Calculated properties

Within rev-vdW-DF2//r2SCAN+rVV10, the etch step (*Si)SiI3 + I(g) → *Si• + SiI4(g) (I• breaking the last Si-Si back bond) on (111) surface of silicon with one H atop every top-layer Si atom (lateral cell area of 1.15 nm²) (remark: not checked against measurements; without the halogen atom's spin-orbit coupling) is found to have an adsorption energy of the reactant in the initial state, negative when bound of -0.71 eV and a ΔE_rxn (separated reactants → separated products) of -0.22 eV. Within RPBE//r2SCAN+rVV10, the reaction O-Si(nPr)Cl2* + H2O → O-Si(nPr)Cl(OH)* + HCl (co-reactant's ligand exchange; following O-H* + Si(nPr)Cl3 → O-Si(nPr)Cl2* + HCl; the grafted Si is bonded to one O of the surface) on amorphous SiO2 with 4.1 OH per nm² (1.45 nm² cell) (remark: not checked against measurements; one patch of a glass that a learned potential made) is found to have a ΔE_ads before reaction (negative if bound) of -0.06 eV, a ΔE_rxn from the separated reactants to the separated products of -0.06 eV, a pre-desorption reaction energy, from separated reactants to adsorbed products of -0.03 eV and a desorption energy E_des (gaseous product) of -0.03 eV.